DFT results

With WC, we obtain for the (001) surface of CdAs2 (P41212) (20.6 Å film) a valence band maximum below the vacuum level of 4.48 eV.
With DFT (r2SCAN), we obtain for tetragonal HgMgTe₂ (I4̄2d, #122) a computed VBM–CBM gap of 1.24 eV.
With DFT (LDA), we obtain for a substitutional vanadium impurity at the Si site in chalcopyrite CdSb₂Si (1/8 substitution) (remark: doubtful: it includes the strain energy of another functional's geometry) a substitution energy of 1.24 eV.
Calculations on the (101̄0) surface of rhombohedral KBr₃ (potassium tribromide) (R3̄m, #166) (10.7 Å thick) with hybrid DFT (HSE06) yield a computed VBM–CBM gap of 2.97 eV.
With hybrid DFT (HSE06), we obtain for Sn substituting for Ge (7-fold site) in Pt3Ge2 (Cmcm) (1 in 12) (remark: doubtful: it includes the strain energy of another functional's geometry) a substitution energy of 0.15 eV.
Calculations on a substitutional Ag impurity at the Co site (Ag(Co)) (next to 8 Fe and 4 Pt) in orthorhombic Co₃Fe₆Ni₃Pt₄ (Cmmm, #65) (1/6 substitution) with DFT-PBEsol yield a D(E) averaged from about 0.4 eV below to about 0.4 eV above E_F of 0.845 states/eV per atom, a spin polarization near the Fermi level of -40.19 %, a total spin magnetic moment of the cell of 49.05 μ_B and a highest spin magnetic moment among all atomic sites of 2.891 μ_B.
With TM, we obtain for the hexagonal Fe₃Mn (0001) surface (P6₃/mmc, #194) (9.7 Å thick) a highest spin magnetic moment among all atomic sites of 3.895 μ_B.
With DFT (r2SCAN), we obtain for the orthorhombic Ge₃MoPd₂ (110) surface (Pmc2₁, #26) (10.0 Å thick) an E_surf of 1.55 J m⁻².